At the HSE06 level, Al4Si2SeS (Aem2) shows a density of 2.536 g/cm³, a mean distance to the nearest neighbour of 2.395 Å, a lattice constant a of 7.984 Å, a lattice constant b of 8.012 Å and a lattice constant c of 11.27 Å.
At the r2SCAN level, BC8 Si (-3% [110] uniaxial strain) shows a density of 2.589 g/cm³, a mean distance to the nearest neighbour of 2.314 Å, a shortest distance from Si to its first shell of neighbours of 2.311 Å, a longest distance from Si to its first shell of neighbours of 2.391 Å and a mean transverse strain of 0.561 %. Experiment gives Si (Si-III (gamma), cubic, Ia-3) a density of 2.559 g/cm³ (metastable, after pressure release).
According to r2SCAN, Sn6Ge7C3 (Pm) has a density of 5.371 g/cm³, a mean distance to the nearest neighbour of 2.283 Å, a lattice constant a of 7.392 Å, a lattice constant b of 4.240 Å, a lattice constant c of 12.54 Å and a β of the conventional cell of 98.60 °.
At the PBEsol level, Mn₂B₂Ge (Cmmm) shows a density of 7.420 g/cm³, a mean distance to the nearest neighbour of 2.002 Å, a lattice constant a of 2.965 Å, a lattice constant b of 10.91 Å, a lattice constant c of 2.825 Å and a mean distance from the Ge site to its 2 nearest neighbours of 2.276 Å.
At the r2SCAN level, MgAu₅P (P4/mmm) shows a density of 13.86 g/cm³, a mean distance to the nearest neighbour of 2.695 Å, a lattice constant a of 4.181 Å, a lattice constant c of 7.130 Å and a mean distance from the Au site to its first shell of neighbours of 2.792 Å.
At the HSE06 level, ScGa₂YN₄ (Pmm2) shows a density of 4.989 g/cm³, a mean distance to the nearest neighbour of 2.036 Å, a lattice constant a of 3.393 Å, a lattice constant b of 6.812 Å, a lattice constant c of 4.743 Å and a mean distance from the Y site to its 4 nearest neighbours of 2.215 Å.
According to HSE06, MgHg₂Zn₂Te₅ (C2) has a density of 6.122 g/cm³ and a mean distance to the nearest neighbour of 2.746 Å.
At the PBEsol level, MnBBiO (Pmc2₁) shows a density of 7.116 g/cm³, a mean distance to the nearest neighbour of 1.931 Å, a lattice constant a of 3.304 Å, a lattice constant b of 9.370 Å, a lattice constant c of 4.383 Å and a mean distance from the Bi site to its 5 nearest neighbours of 2.659 Å.
According to r2SCAN, Ti2Ru5 (R-3m) has a density of 9.908 g/cm³, a mean distance to the nearest neighbour of 2.583 Å, a lattice constant a of 2.819 Å, a lattice constant c of 43.92 Å and a mean distance from the Ti site to its 12 nearest neighbours of 2.704 Å.
According to PBEsol, Nb₃Ru₄Ag (I4/mmm) has a density of 10.71 g/cm³, a mean distance to the nearest neighbour of 2.650 Å, a lattice constant a of 4.427 Å, a lattice constant c of 12.51 Å and a mean distance from the Ag site to its 14 nearest neighbours of 2.902 Å.
At the HSE06 level, Ge₂ZrTiO₆ (Pm) shows a density of 4.744 g/cm³, a mean distance to the nearest neighbour of 1.915 Å, a lattice constant a of 4.161 Å, a lattice constant b of 5.590 Å, a lattice constant c of 5.727 Å and a β of the conventional cell of 92.26 °.
At the r2SCAN+D3(BJ) level, Ge₂H₇N₃O₂ (P-1) shows a density of 2.530 g/cm³, a mean distance to the nearest neighbour of 1.309 Å, a lattice constant a of 4.618 Å, a lattice constant b of 6.723 Å, a lattice constant c of 10.09 Å and a mean distance from the Ge site to its 2 nearest neighbours of 1.520 Å.
At the r2SCAN level, SrCoMgGa₂ (P4/mmm) shows a density of 5.026 g/cm³, a mean distance to the nearest neighbour of 2.522 Å, a lattice constant a of 4.631 Å, a lattice constant c of 4.781 Å and a mean distance from the Mg site to its 2 nearest neighbours of 2.391 Å.
At the r2SCAN level, Ir₃Rh₃Pt₂Al₈ (Fmm2) (Fmm2 ordered phase, 43% dissimilar pairs) shows a density of 11.37 g/cm³, a mean distance to the nearest neighbour of 2.590 Å, a lattice constant a of 6.476 Å, a lattice constant b of 8.203 Å and a lattice constant c of 16.40 Å.
According to PBEsol, BaBiSe3 (P-1) has a density of 6.194 g/cm³, a mean distance to the nearest neighbour of 2.887 Å, a lattice constant a of 6.523 Å, a lattice constant b of 7.425 Å, a lattice constant c of 7.619 Å and a mean distance from the Se site to its 2 nearest neighbours of 2.831 Å.
According to PBEsol, Nd₂S₂Te (I4/mmm) has a density of 6.029 g/cm³, a mean distance to the nearest neighbour of 2.880 Å, a lattice constant a of 4.393 Å, a lattice constant c of 13.71 Å and a mean distance from the Nd site to its 4 nearest neighbours of 2.694 Å.
According to r2SCAN, HfScIr₂ (P4₂/mmc) has a density of 14.75 g/cm³, a mean distance to the nearest neighbour of 2.804 Å, a lattice constant a of 6.464 Å and a lattice constant c of 6.549 Å.
At the r2SCAN level, La2Rh4FeSb3 (P-4m2) shows a density of 8.864 g/cm³, a mean distance to the nearest neighbour of 2.744 Å, a lattice constant a of 4.415 Å, a lattice constant c of 10.67 Å and a mean distance from the Sb site to its first shell of neighbours of 2.609 Å.
According to HSE06, Cd2STe (R3m) (R3m order with 38% unlike pairs) has a density of 5.286 g/cm³, a mean distance to the nearest neighbour of 2.636 Å, a lattice constant a of 4.399 Å and a lattice constant c of 86.48 Å.
According to r2SCAN, Os4Au5 (I4/mmm) has a density of 20.14 g/cm³, a mean distance to the nearest neighbour of 2.662 Å, a lattice constant a of 8.604 Å, a lattice constant c of 3.889 Å and a mean distance from the Au site to its 12 nearest neighbours of 2.869 Å.
According to PBEsol, Rb₂SrZn₂S₄ (C2/m) has a density of 3.708 g/cm³, a mean distance to the nearest neighbour of 2.603 Å, a lattice constant a of 15.63 Å, a lattice constant b of 4.027 Å, a lattice constant c of 7.893 Å and a β of the conventional cell of 111.1 °.
According to r2SCAN, Sr₄Ca₄Mg₃Ag (P1) (external pressure of 2 GPa) (remark: doubtful: the cells may differ in a second way, such as a distortion that only some of them made, so their differences needn't come from the stated change) has a density of 2.728 g/cm³, a mean distance to the nearest neighbour of 3.216 Å, a shortest distance from Mg to its first shell of neighbours of 2.925 Å, a longest distance from Mg to its first shell of neighbours of 3.799 Å and a change in volume of -12.06 %.
At the r2SCAN level, Ba2AsTaO6 (Fm-3m) shows a density of 7.290 g/cm³, a mean distance to the nearest neighbour of 2.198 Å, a lattice constant a of 8.296 Å and a mean distance from the As site to its 6 nearest neighbours of 2.153 Å.
At the r2SCAN level, Mg₂La₃YO₈ (Amm2) shows a density of 6.157 g/cm³, a mean distance to the nearest neighbour of 2.098 Å, a lattice constant a of 5.462 Å, a lattice constant b of 5.459 Å, a lattice constant c of 12.34 Å and a mean distance from the Y site to its 5 nearest neighbours of 2.424 Å.
At the r2SCAN level, InCuGeS₃ (Ama2) shows a density of 4.816 g/cm³, a mean distance to the nearest neighbour of 2.362 Å, a lattice constant a of 10.45 Å, a lattice constant b of 11.65 Å, a lattice constant c of 3.933 Å and a mean distance from the Ge site to its 6 nearest neighbours of 2.808 Å.
At the r2SCAN level, Pb4SeSTe2 (I-4) shows a density of 5.810 g/cm³, a mean distance to the nearest neighbour of 2.944 Å, a lattice constant a of 6.981 Å, a lattice constant c of 14.01 Å and a mean distance from the Pb site to its 4 nearest neighbours of 3.032 Å.
According to r2SCAN, TaPd₂Cu (Fmmm) has a density of 13.03 g/cm³, a mean distance to the nearest neighbour of 2.739 Å, a lattice constant a of 5.477 Å, a lattice constant b of 5.479 Å, a lattice constant c of 7.767 Å and a mean distance from the Ta site to its 12 nearest neighbours of 2.741 Å.
At the r2SCAN+D3(BJ) level, Hg₄Se₃S (P-1) shows a density of 8.305 g/cm³, a mean distance to the nearest neighbour of 2.457 Å, a lattice constant a of 7.892 Å, a lattice constant b of 7.899 Å and a lattice constant c of 8.624 Å.
At the r2SCAN level, Pb₅Se₄Te (R3m) shows a density of 7.290 g/cm³, a mean distance to the nearest neighbour of 2.866 Å, a lattice constant a of 5.285 Å, a lattice constant c of 41.80 Å and a mean distance from the Pb site to its 4 nearest neighbours of 3.006 Å.
According to r2SCAN, Ca2LaAg2In7 (R-3m) has a density of 6.779 g/cm³, a mean distance to the nearest neighbour of 3.032 Å, a lattice constant a of 6.084 Å, a lattice constant c of 28.39 Å and a mean distance from the In site to its first shell of neighbours of 3.001 Å.
At the PBEsol level, Sr₂Au₁₀AlGa (P-4m2) shows a density of 13.86 g/cm³, a mean distance to the nearest neighbour of 2.778 Å, a lattice constant a of 7.128 Å, a lattice constant c of 5.284 Å and a mean distance from the Sr site to its 12 nearest neighbours of 3.221 Å.
At the PBEsol level, ScS (P6₃/mmc) shows a density of 3.684 g/cm³, a mean distance to the nearest neighbour of 2.594 Å, a lattice constant a of 3.554 Å, a lattice constant c of 6.348 Å and a mean distance from the S site to its 6 nearest neighbours of 2.594 Å. Measurements on ScS (NaCl type, Fm-3m) find a density of 3.66 g/cm³ (298 K).